Simulation summary

a-In–Ga–Zn–O with cation ratio In:Ga:Zn = 1:2:1, H atom (neighbours Ga at 1.54 Å (which has 3 O), Zn at 2.20 Å (4 O); nearest O at 2.65 and 2.67 Å) at an O vacancy holding two H (charge 0; as two H on metals; the missing O was bonded to 2 Ga and 1 Zn; nearest metals Ga at 1.7 Å, Zn at 2.6 Å, Ga at 2.6 Å, Ga at 3.1 Å and Ga at 3.1 Å); LAK on r²SCAN geometries (remark: such values missed their lab check, which had only other elements; a learned potential made the glass; includes a lasting rearrangement of the glass); ²H quadrupole coupling constant C_Q: 0.090 MHz; EFG asymmetry parameter η: 0.06
ZnInGaO4 (R3m), Na on In's site, ordered model, neutral, 1e20 defects/cm³, averaged over directions; HSE06 (partly with r²SCAN force constants) + T-matrix and Boltzmann transport (remark: the same calculation in r2SCAN missed its lab check; the real, disordered material conducts heat much less well); lattice thermal conductivity κ_L at 200 K: 25.2 W/mK; lattice thermal conductivity κ_L at 400 K: 12.8 W/mK; lattice thermal conductivity κ_L at 600 K: 8.72 W/mK
loss of one O atom from adsorbed MoO2Br2 to the Mo(110) surface, leaving MoOBr2* and O*, at a boron precoverage of 23.2 atoms per nm², slab cell with a surface area of 1.12 nm²; harmonic transition-state theory on optB88-vdW//rev-vdW-DF2 (remark: the same calculation in rev-vdW-DF2 missed its lab check on clean surfaces' barriers; may be too fast, as any rise to the separated fragments isn't counted); log10 of the reaction probability per gas-surface collision at 300 °C: 0.0
zinc blende CdTe (F-43m), K_i, under the most favourable growth conditions for the dopant, Δμ_K = -1.55 eV relative to the elemental phase; r²SCAN+rVV10 with HSE06 band edges (remark: a lower state may be missing; not checked against measurements); energy of formation for net charge +1 with the electron chemical potential at the VBM: 0.03 eV; formation energy (E_F = E_g/2): 0.81 eV
monoclinic ZrO2 (P2_1/c), Pd_Zr, charge -3, spin 1/2, about C1 symmetry, nucleus: Pd with 4 O at 2.09 to 2.26 Å, part of the defect and with the most spin; DFT-HSE06 (remark: transition-metal guests' couplings missed their lab check; the orbital term is left out, and may be large); isotropic hyperfine constant a_iso of palladium-105: 141 MHz; Pd-105 anisotropic hf coupling b (A_parallel = a_iso + 2b): 43.7 MHz
gas-phase ion-pair formation e⁻ + S(NEtMe)2 → S(NEtMe)⁻ + NEtMe⁺ (rearranged) + e⁻; ωB97M-V//ωB97X-D3(BJ) (remark: not checked against measurements); 0 K thermochemical limit for the reaction: 6.01 eV
SiO2(101) (α-cristobalite, 4.9 single silanols/nm²), band of the O-H stretch of hydrogen-bonded OH bonded to Si (the lower in wavenumber of 2 such; one mode per cell) at the reacting site after the step Hf-O-H* + InMe3 → Hf-O-InMe2* + CH4 (earlier: HfCl4 binds at O-H and loses Cl as HCl, then H2O replaces the grafted group's Cl with OH, releasing HCl (three times)), 1.6 nm² per periodic cell; DFT-PBEsol (remark: not checked against measurements; noisy force constants; the product may have lower forms); integrated IR absorption intensity per cell, polarised along the surface normal: 420 km/mol
zinc-blende AlAs (F-43m), O on As's site next to Si on Al's site, charge 0, C3v symmetry, local vibrational mode: the 3rd highest of 8, 2-fold degenerate, in a phonon gap; DFT-r2SCAN (remark: its lab check passed, but had no case like this; less sure, as it changed much with one k-point); change in harmonic wavenumber when the defect's silicon-28 atom is replaced by silicon-30: -4.2 cm-1
orthorhombic Sb2S3, P_i; DFT-HSE06 (remark: a lower state may be missing; this method missed its lab check); highest stable charge q: 5 e
reaction of Mo(OH)F5 with H2O to form Mo(OH)2F4 and HF in the gas phase; transition-state theory with Eckart tunneling on PW6B95-D3(BJ)//ωB97X-D3(BJ) (remark: the same calculation in ωB97M-V missed its lab check on rates); common logarithm of the high-pressure limiting rate coefficient in cm³ molecule⁻¹ s⁻¹ at 100 °C: -22.2; common logarithm of the high-pressure limiting rate coefficient in cm³ molecule⁻¹ s⁻¹ at 200 °C: -20.6; common logarithm of the high-pressure limiting rate coefficient in cm³ molecule⁻¹ s⁻¹ at 300 °C: -19.5; common logarithm of the high-pressure limiting rate coefficient in cm³ molecule⁻¹ s⁻¹ at 400 °C: -18.8
HfO2 (Pca2_1), Lu_Hf, charge 0, spin 1/2, about C1 symmetry, nucleus: O with 3 Hf at 2.12 to 2.24 Å and 1 O at 2.34 Å, with the most spin; DFT-HSE06 (remark: a lower, rearranged state exists; the defect's images may have set the spin's place; the electron may be partly the host's own); ¹⁷O principal hyperfine coupling constant (smallest in magnitude): 29.6 MHz; oxygen-17 hyperfine interaction tensor eigenvalue with the middle absolute value: 30.8 MHz; ¹⁷O HFC principal value A_ii (greatest in magnitude): -219 MHz; A_iso^core(¹⁷O): 71.3 MHz
a-In–Ga–Zn–O with cation ratio In:Ga:Zn = 2:3:1, H that isn't a hydroxyl's at an O vacancy holding one H (charge 0; with one electron trapped on metals); HSE06 on r²SCAN geometries (remark: not checked against measurements; a learned potential made the glass; such forms are almost never the stable ones; some sites may ionize in a larger cell; some sites aren't minima in HSE06; some sites have a separate and much higher structure than the next lower charge's); ⟨a_iso(¹H)⟩ over 22 sites: 67 MHz; isotropic part of the hydrogen-1 hyperfine tensor (lowest of 22 sites): 4.0 MHz; maximum isotropic ¹H hyperfine coupling constant over 22 sites: 343 MHz; 1σ width of the distribution of ¹H isotropic hyperfine couplings over 22 sites: 91 MHz; ¹H Fermi-contact hyperfine coupling, mean of the 5 sites with 1 bonded Ga: 23 MHz; ¹H Fermi-contact hyperfine coupling, mean of the 3 sites with 2 bonded In: 149 MHz